## single-silanol-terminated (101) surface of α-cristobalite SiO2 with a hydroxyl density of 4.9 nm⁻², etch step (*O)2SiF2 + FNO(g) → (*O)SiF3 + *ONO (FNO breaking the Si-O back bond; once the site has reacted with 1 HF), 1.63 nm² cell
HSE06-D3(BJ)//r2SCAN+rVV10 with a CCSD(T) cluster correction results
remark: not checked against measurements
energy of adsorption before reaction (negative = favourable): -0.45 eV
energy change on forming the product from the separated reactants: -0.15 eV

## otherwise hydrogen-covered silicon (110) surface, reaction Si2H6(g) → SiH3* + SiH3* (dissociative adsorption; SiH3 goes to the Ge atom and SiH3 to the Si atom) at two bonded surface atoms (bare Si and bare Ge), 1.25 nm² cell
HSE06-D3(BJ)//r2SCAN+rVV10 results
remark: not checked against measurements
ΔE_ads before reaction (negative if bound): -0.62 eV
E(product) − E(separated reactants): -2.48 eV

## Si(111) terminated by one H atom per outermost Si atom, reaction Si-H* + SiMe3(NMe2) → Si-SiMe3* + HNMe2 (ligand exchange on a hydrogen-ended surface), 1.15 nm² cell
rev-vdW-DF2//r2SCAN+rVV10 results
remark: not checked against measurements
ΔE_ads before reaction (negative if bound): -0.41 eV
reaction energy from separated reactants to separated products: 0.11 eV
reaction energy from separated reactants to adsorbed products, before desorption: -0.22 eV
energy needed to release the adsorbed product into the gas phase: 0.33 eV

## β-Si3N4(0001) terminated with 6.0 NH2 and 6.0 NH groups per nm², reaction N-SiH2Cl* + NH2 → N-SiHCl* + NH3 (hydrogen abstraction by a radical; following N-H* + SiH2Cl2 → N-SiH2Cl* + HCl; the grafted Si is bonded to one NH of the surface), 1.50 nm² cell
HSE06-D3(BJ)//r2SCAN+rVV10 with a ωB97M-V cluster correction results
remark: not checked against measurements; no other adsorption site was searched
pre-reaction adsorption energy (negative = energetically favorable): -0.21 eV